Simulation summary

Compound	Symmetry	System	Theory	Remark	Result
BeCd<sub>3</sub>Se<sub>4</sub>	No. 215	O interstitial defect (O<sub>i</sub>)	r2SCAN+rVV10	-	interstitial oxygen binding energy 0.87 eV; excess volume of the cell with one added O atom over the pristine cell 12.2 Å³; change in the cell's net magnetic moment due to a single oxygen interstitial 0.00 μ_B
Zr<sub>4</sub>SiC<sub>3</sub>	No. 194	P interstitial defect (P<sub>i</sub>)	r2SCAN meta-GGA	with one Si atom pushed out of its site	excess volume of the cell with one added P atom over the pristine cell 4.7 Å³
Ni<sub>2</sub>Ge<sub>3</sub>O<sub>8</sub>	No. 12	-	r2SCAN meta-GGA	-	K<sub>0</sub> 169 GPa
ordered Ba<sub>0.5</sub>Sr<sub>0.5</sub>O	No. 166	-	r2SCAN meta-GGA	-	formation energy per atom -2.8 eV/atom